the aqueous cleavage of the Si-N bond of Si(OSiH3)(NH2)2-NHSiH3 (a cluster model of silicon oxynitride) by HO2⁻ (keeping its O-O bond) (3 further explicit waters, etchant at 1 mol/L, associative path) was studied in ωB97M-V/C-PCM//B3LYP-D4 (remark: this method missed its lab check; ωB97M-V's Si-N barriers are far below those from measured etch rates), where its Gibbs energy barrier at 25 °C (largest rise from the reactants or any minimum reached first) equals 49.7 kJ/mol and its log10 of the Eyring rate per bond in s⁻¹ (25 °C, 1 mol/L of etchant) equals 4.1. SiH3(NiPr2) adsorbed on bare rutile SnO2(110) (coverage 0.78 per nm², intact) was studied in HSE06-D3//r2SCAN+rVV10 (remark: not checked against measurements; depends on the slab's thickness; at best metastable, as a reacted form is lower in r2SCAN+rVV10), where its adsorption energy (negative if bound) equals -1.57 eV. Within binary-encounter-Bethe (BEB) theory on G0W0 levels//ωB97X-D3(BJ), gaseous Ti(NCO)(OMe)3 (name: (isocyanato)trimethoxotitanium) (remark: not checked against measurements) is found to have a peak total electron-impact ionization cross section of 22.7 Å² and an electron energy at the peak of the ionization cross section of 86 eV. Within LAK on r2SCAN geometries, AlSb (F-43m) with C on 3.12% of the Al sites (5.4×10²⁰ cm⁻³) (periodic array of neutral dopants, at the undoped r2SCAN+rVV10 lattice, no spin-orbit coupling) (remark: not checked against measurements) is found to have a calculated mean energy of the majority-spin impurity band in the gap (above the valence band edge) of 0.63 eV, a calculated bottom of the majority-spin impurity band in the gap (above the valence band edge) of 0.26 eV, a calculated top of the majority-spin impurity band in the gap (above the valence band edge) of 0.71 eV, a filling of the majority-spin impurity band in the gap of 94 %, a share on C of the majority-spin impurity band in the gap of 16 % and a share on C's neighbors of the majority-spin impurity band in the gap of 49 %. The band of the rock of CH3 bonded to N (mixed with the antisymmetric deformation of CH3 bonded to N; the highest in wavenumber of 3 such; 2 modes per cell) at the reacting site after the step O-Mo(NMe2)3* → O-MoH(NMe2)2* + MeN=CH2 (earlier: Mo(NMe2)4 binds at O-H and loses NMe2 as HNMe2) on α-cristobalite SiO2(101) surface with 4.9 single silanol groups per nm² (1.6 nm² supercell) was studied in rev-vdW-DF2 (remark: not checked against measurements; the product may have lower forms), where its infrared intensity (per cell, field normal to the surface) equals 4.6 km/mol. the elementary step SiH3CH3(ads) → SiH2CH3(ads) + H(ads) on CH3-precovered (7.6 nm⁻²) δ-Ni2Si(100) with Ni termination, indexed in the b < a < c setting (1.05 nm² surface supercell) was studied in rev-vdW-DF2 (remark: this method missed its lab check on clean surfaces' barriers; the surface itself rearranges; the layer rearranges into a higher form than its reference, and a lower one may exist; the search may have missed a lower arrangement of the layer; getting through the layer probably has a higher barrier), where its reverse activation barrier from the separately adsorbed products equals 0.31 eV. Fe on Ga's site next to interstitial Be in wurtzite GaN (space group P63mc) (in its lowest form at each charge) was studied in DD-r2SCAN (remark: not checked against measurements), where its lowest principal value of the elastic dipole (positive if it expands the crystal) (charge 0) equals 8.9 eV, its middle principal value of the elastic dipole (positive if it expands the crystal) (charge 0) equals 14.1 eV and its highest principal value of the elastic dipole (positive if it expands the crystal) (charge 0) equals 18.3 eV. Within r2SCAN ΔSCF on r2SCAN+rVV10 geometries, a surface Ga atom (bonded to 3 O, and to F of the adsorbate; 0.2 Å below the adsorbate-free surface's top heavy atom; one of 2 alike) beside reacted MoF6 (split into F4Mo (on Ga and O) and 2 × F (on Ga)) on pristine (010) facet of β-phase Ga2O3 (adsorbate coverage of 0.73 per nm²) (remark: its lab check passed, but had no case like this; the surface is metastable, as it has a lower form; other products may be lower) is found to have a core-level Ga 2p3/2 binding-energy shift (relative to the substrate's own line) of 0.25 eV, an initial-state part of the Ga 2p3/2 shift (relative to the substrate's own line) of 0.11 eV and a final-state (screening) part of the Ga 2p3/2 shift (relative to the substrate's own line) of 0.14 eV. the La_Si defect near the polar-face SiO2/4H-SiC interface (within the 4H-SiC layer, 0.9 Å from its C-polar (000-1) face adjoining SiO2 at interface 2, site bonded to 4 C) was studied in r2SCAN (remark: one site in one model; includes a wider rearrangement of the stack; not converged with the cell's size; its depth differs with its charge), where its effective correlation energy U (charge -2) equals -2.33 eV. the aqueous cleavage of the In-O bond of InCl2(H2O)-OIn(OH)2(H2O) (a cluster model of In2O3) by HF2⁻ (3 further explicit waters, etchant at 1 mol/L, a path on which the metal first binds the new group) was studied in B3LYP-D4/C-PCM (remark: this method missed its lab check; the metal has fewer neighbors than in many solids, so may react far more easily than its film; the metal may hold too few waters; ωB97M-V's barriers on metals are below measured ones; forms with a further bridge, which can be much lower, were left out), where its Gibbs energy rise at 25 °C (between the two points that set ωB97M-V's barrier) equals 43.9 kJ/mol. Within HSE06, C on P's site next to P on In's site in zinc-blende InP (space group F-43m) (in its lowest form at each charge) is found to have a lowest principal value of the elastic dipole (positive if it expands the crystal) (charge -1, Fermi level at the valence band top) of -12.5 eV, a middle principal value of the elastic dipole (positive if it expands the crystal) (charge -1, Fermi level at the valence band top) of -11.6 eV and a highest principal value of the elastic dipole (positive if it expands the crystal) (charge -1, Fermi level at the valence band top) of -11.6 eV. the wet chemical oxidation of the Si-Si bond of Si(SiH3)(OH)2-SiH3 (Si cluster model) with aqueous H2O2 (with 6 more explicit water molecules and 1 mol dm⁻³ etchant, oxidation in more than one step, not the most favourable route found) was studied in r2SCAN-D4/SMD//B3LYP-D4 (remark: this method missed its lab check), where its Gibbs energy barrier at 25 °C (largest rise from the reactants or any minimum reached first) equals 55.0 kJ/mol. The reaction Al(NH3)* + NH3(g) → Al(NH3)2* at a top Al atom (originally bonded to 5 F) on alpha-AlF3(11-20) (surface unit cell of 1.39 nm²) was studied in HSE06-D3(BJ)//r2SCAN+rVV10 (remark: not checked against measurements; a state may be metastable), where its reaction energy of the ligand's uptake equals -1.37 eV. Within RPBE on rescaled rev-vdW-DF2 geometries, outward diffusion of O at the Mo/Si-terminated tetragonal MoSi2(110) surface (1.9 O atoms/nm², from its most stable site up to 2.15 Å deep to that on the surface) (remark: not checked against measurements; a host atom moved far off its site) is found to have an overall barrier (without zero-point energy) of 0.00 eV. A metal with a share of the trapped electrons at an O vacancy (charge 0) in amorphous In-Zn-O with In:Zn = 1:2 was studied in r2SCAN (remark: such values missed their lab check; a learned potential made the glass; some sites may ionize in a larger cell; some sites aren't minima in HSE06; some sites include a lasting rearrangement of the glass), where its size of the quadrupole coupling C_Q of ⁶⁷Zn (mean over 23 sites where that is Zn) equals 24.0 MHz, its size of the quadrupole coupling C_Q of ⁶⁷Zn (lowest of 23 sites where that is Zn) equals 6.2 MHz, its size of the quadrupole coupling C_Q of ⁶⁷Zn (highest of 23 sites where that is Zn) equals 54.8 MHz, its scatter (1σ) of the size of the quadrupole coupling C_Q of ⁶⁷Zn (over 23 sites where that is Zn) equals 14.1 MHz, its size of the quadrupole coupling C_Q of ⁶⁷Zn (mean over the 3 sites where it's bonded to 2 O) equals 41.2 MHz and its size of the quadrupole coupling C_Q of ⁶⁷Zn (mean over the 19 sites where it's bonded to 3 O) equals 20.8 MHz. a bilayer of SnSSe (Se-Sn-S from the bottom) on PtSe2 midway between AbC AbC and AbC BcA stacking (sites lettered from the bottom, anions in capitals, strained to a common lattice) was studied in optB86b-vdW (remark: not checked against measurements), where its electrostatic potential step (vacuum above minus below) equals -264.5 mV.